With r²SCAN ΔSCF, we obtain for a Zn atom (neighbours O at 2.01, 2.03, 2.06 and 2.09 Å; H at 1.90 Å; nearest metal Zn at 2.86 Å; 1.9 Å from the defect) at an O vacancy holding one H (charge +1; as H on metal; the missing O was bonded to 1 In, 2 Ga and 1 Zn; nearest metals Zn at 2.0 Å, Ga at 2.2 Å, In at 2.3 Å, Zn at 3.3 Å and Ga at 3.4 Å) in amorphous-phase InGaZnO₄ (remark: not checked against measurements; a learned potential made the glass; includes a lasting rearrangement of the glass; without the cell's charged background, about 0.2 eV higher per unit of positive charge) a Zn 2p core-level binding energy shift relative to the Zn average in the defect-free film of -0.23 eV.

Calculations on a Zn atom (bonded to 4 O at 1.86 to 2.17 Å; 4.3 Å from the defect's centre; 1.3 Å into the amorphous InGaZnO4 from the interface) at an O vacancy with added H (charge +3; 1.2 Å into the amorphous InGaZnO4 from the interface) in a stack of amorphous SiO2 on amorphous InGaZnO4 with HSE06 ΔSCF (remark: atoms' shifts narrowly missed their lab check; one small model of the interface; includes a wider rearrangement of the stack; atoms move off their sites; the passivant doesn't stay bonded at the defect) yield a zinc 2p binding energy minus its average over the interior of the amorphous InGaZnO₄ lacking the defect of 1.09 eV.